- W5Ru3 (#65): hybrid DFT (HSE06) (remark: without LO-TO splitting) highest Γ-point phonon frequency 249 cm^-1
- B2 CoFe (#221), under biaxial strain of -1.2% in the (110) plane: MACE-MPA-0 (machine-learned potential) (remark: without LO-TO splitting) highest Γ-point phonon frequency 237 cm^-1
- Si3C2 (#8), under biaxial strain of -1.6% in the (001) plane: PET-OMAD-S (machine-learned potential) (remark: without LO-TO splitting) highest Γ-point phonon frequency 994 cm^-1
- ZrFe4Au (#216), under biaxial strain of -1.5% in the (001) plane: DFT (PBEsol) (remark: without LO-TO splitting) highest Γ-point phonon frequency 330 cm^-1
- LuAgO (#129): DFT (r2SCAN) (remark: without LO-TO splitting) highest Γ-point phonon frequency 574 cm^-1
- titanium orthosilicate (TiSiO4) (#65): DFT-LDA (remark: without LO-TO splitting) highest Γ-point phonon frequency 874 cm^-1
- MgSc2ZrO (P4/mmm): MACE-MPA-0 (machine-learned potential) (remark: without LO-TO splitting) highest Γ-point phonon frequency 400 cm^-1
- TaNiIr2 (#119): DFT (PBEsol) (remark: without LO-TO splitting) highest Γ-point phonon frequency 197 cm^-1
- ScInW2N6 (#6), under biaxial strain of -2% in the (100) plane: HSEsol (remark: without LO-TO splitting) highest Γ-point phonon frequency 1026 cm^-1
- IrPtGe (#189): SevenNet-l3i5 (machine-learned potential) (remark: without LO-TO splitting) highest Γ-point phonon frequency 251 cm^-1
- La2PdSi3 (#25), under biaxial strain of +1% in the (001) plane: DFT (PBEsol) (remark: without LO-TO splitting) highest Γ-point phonon frequency 405 cm^-1
- Hf2Ni (#140): DFT (r2SCAN) (remark: without LO-TO splitting) highest Γ-point phonon frequency 212 cm^-1
- YZrSn (#129): DFT (r2SCAN) (remark: without LO-TO splitting) highest Γ-point phonon frequency 215 cm^-1
- TiAuGa2 (#123): BLYP (remark: without LO-TO splitting) highest Γ-point phonon frequency 217 cm^-1
- CuAl2AsS2 (I-4m2), on the lattice of CuGa2AsS2: DFT (r2SCAN) (remark: without LO-TO splitting) highest Γ-point phonon frequency 454 cm^-1
- Mg4ZnSe5 (#160): DFT (PBEsol) (remark: without LO-TO splitting) highest Γ-point phonon frequency 329 cm^-1
- VW2C2 (#71): DFT (PBEsol) (remark: without LO-TO splitting) highest Γ-point phonon frequency 716 cm^-1
- Hg4S2SeTe (I-42m): DFT (r2SCAN) (remark: without LO-TO splitting) highest Γ-point phonon frequency 246 cm^-1
- HfVCS (#187): PET-MAD-S 1.6 (machine-learned potential) (remark: without LO-TO splitting) highest Γ-point phonon frequency 604 cm^-1
- SrCaBr2 (#166): DFT (r2SCAN) (remark: without LO-TO splitting) highest Γ-point phonon frequency 153 cm^-1
- Zn3Mg3Se5Te (#156): DFT (PBEsol) (remark: without LO-TO splitting) highest Γ-point phonon frequency 338 cm^-1
- TaAl (#194): DFT (r2SCAN) (remark: without LO-TO splitting) highest Γ-point phonon frequency 339 cm^-1
- PtAg2Cu3 (#187): DFT (r2SCAN) (remark: without LO-TO splitting) highest Γ-point phonon frequency 217 cm^-1
- Ga5P2As2Sb (I-4m2): DFT (r2SCAN) (remark: without LO-TO splitting) highest Γ-point phonon frequency 358 cm^-1